Calculated properties

At the PBEsol+DMFT level, NaNiSO4F (space group No. 15) (remark: not the ground state) shows a largest local d moment surviving at long times in the paramagnet of 1.900 μB and a max. d-shell μ_inst of 1.926 μB.
According to TASK, a neutral vacancy on the Zn sublattice (VZn) in LaAuZnAs2 (space group No. 156) (45-atom supercell) has a density of states within about 0.4 eV of the Fermi energy of 0.136 states/eV per atom.
At the DFT (r2SCAN) level, Al substituting for Si in Sc3SiC (space group Pm-3m) (1 in 7) shows a lattice parameter along the a axis of 4.430 Å, a mean dopant–neighbour distance over the 12 closest atoms of 3.147 Å and a relative variation of the volume per atom of 0.771 %.
At the PET-OMat-S (machine-learned potential) level, a (101)-oriented surface of Sc4Zn (space group No. 139) (9.6 Å thick film) shows a specific surface energy of 1.23 J/m2.
At the DFT (r2SCAN) level, a neutral H interstitial (H_{i}) in Pt7Cu5 (space group No. 25) (36-atom supercell) shows a largest displacement of a host atom of 0.061 Å.
According to DFT-PBEsol, a substitutional La impurity at the Sr site (LaSr) in SrCa7 (space group No. 225) (on 1 of 4 sublattice sites) has an energy of substitution of 0.35 eV.
At the DFT-PBEsol level, a (010)-oriented surface of TaSiC2 (space group No. 8) (4.9 Å thick film) shows a specific surface energy of 2.10 J/m2.
At the MS-PBEl level, a (010)-oriented surface of Sn2GeSiO8 (space group No. 44) (9.7 Å thick film) shows an ionization energy of 7.16 eV.